First-principles data

r2SCAN with semicore states gives a Zn atom (bonded to 4 O at 1.92 to 2.02 Å) in underdense amorphous InGaZnO₄ of density 5.53 g/cm³ (defect-free, quenched sample 6) (remark: such values missed their lab check; a learned potential made the glass) a nuclear quadrupole coupling constant C_Q of ⁶⁷Zn of 21.4 MHz.